crystal  system  functional  remark  log10 of the site-normalized net reaction rate in s⁻¹ at 150 °C, with competing channels neglected  log10 of the site-normalized net reaction rate in s⁻¹ at 250 °C, with competing channels neglected  log10 of the site-normalized net reaction rate in s⁻¹ at 350 °C, with competing channels neglected
non-crystalline HfO2 with 6.7 surface OH groups per square nanometer  reaction O-H* + Ru(EtCp)2 → O-Ru(EtCp)* + EtCpH (Ru(EtCp)2 = bis(ethylcyclopentadienyl)ruthenium) at a full inhibitor layer of trimethoxy(propyl)silane (bound by Si(nPr)(OMe)3 + H* → SiC5H13O2* + CH4O; 2.5 per nm²), 1.19 nm² supercell, gas pressure 10 Pa  transition-state theory on r2SCAN+rVV10  not checked against measurements; from a constrained structure, not a true saddle; one patch of a glass that a learned potential made; the final products' energy is unknown; with estimated vibrations  -49.1  -40.0  -33.9
non-crystalline SiO2 with 4.1 surface OH groups per square nanometer  reaction [C7H17NO2Si]H* + Ru(EtCp)2 → [C7H17NO2Si]Ru(EtCp)* + EtCpH (Ru(EtCp)2 = bis(ethylcyclopentadienyl)ruthenium) at a full inhibitor layer of (3-aminopropyl)triethoxysilane (bound by APTES + H* → SiC7H18NO2* + C2H6O; 1.4 per nm²), less one molecule per cell,, 1.45 nm² supercell, gas pressure 10 Pa  transition-state theory on rev-vdW-DF2//r2SCAN+rVV10  not checked against measurements; an unconfirmed saddle; one patch of a glass that a learned potential made; other bonds change too; the product can fall back, so it assumes a further step that takes 1 s; the separated products may be too high; the slab has a lower form; with estimated vibrations  -26.1  -22.8  -20.0
bare Ru(0001)  reaction Hf(NMe2)4 → Hf(NMe2)3* + NMe2* (Hf(NMe2)4 = tetrakis(dimethylamido)hafnium) at a full inhibitor layer of 1,3-dimethylimidazol-2-ylidene (bound by IMe → C5H7N2* + ½ H2; 3.8 per nm²), less one molecule per cell,, 1.57 nm² cell, gas at 10 Pa  transition-state theory on rev-vdW-DF2//r2SCAN+rVV10  not checked against measurements; from a constrained structure, not a true saddle; the final products' energy is unknown; with estimated vibrations  -60.7  -50.4  -43.3
bare TiN(100) surface  reaction Mo(NMe2)4 → C8H23MoN4* + H* (by C-H scission, on the surface's metal atoms; Mo(NMe2)4 = tetrakis(dimethylamido)molybdenum) at a full inhibitor layer of acetic acid (bound by AcOH → C2H3O2* + ½ H2; 5.6 per nm²), 1.78 nm² supercell, gas pressure 10 Pa  transition-state theory on optB88-vdW//r2SCAN+rVV10  not checked against measurements; from a constrained structure, not a true saddle; its electronic state is in doubt; the final products' energy is unknown; with estimated vibrations  -37.9  -32.0  -27.9